DFT results

Task: estimate the r²SCAN result for Y6ScIn (P4/mmm).
Answer: average volume per atom 30 Å³/atom

Q: What does r²SCAN give for Ca2AuSn (No. 123)?
A: The V_zz(Ca) is -1.02 ×10²¹ V/m², the Ca quadrupolar asymmetry parameter η_Q is 0.62, the size of the Ca NMR quadrupolar coupling C_Q is 1.00 MHz, the highest Ca NQR frequency is 0.206 MHz, the V_zz(Sn) is 17.6 ×10²¹ V/m² and the Sn quadrupolar asymmetry parameter η_Q is 0.00.

Q: What does r²SCAN give for NbV2Ga (No. 123)?
A: The V_zz(Nb) is -6.97 ×10²¹ V/m², the Nb quadrupolar asymmetry parameter η_Q is 0.00, the size of the Nb NMR quadrupolar coupling C_Q is 53.9 MHz, the highest Nb NQR frequency is 8.99 MHz, the V_zz(V) is 3.80 ×10²¹ V/m² and the V quadrupolar asymmetry parameter η_Q is 0.68.

Q: What does r²SCAN give for Ba8GaSn2 (No. 12)?
A: The second-order elastic constant C46 is -0.9 GPa.